Mg2AuSn in P4/mmm by r2SCAN meta-GGA => colour CIELAB (L*) 90, colour CIELAB (a*) 7, colour CIELAB (b*) 2, colour CIELAB (C*) 8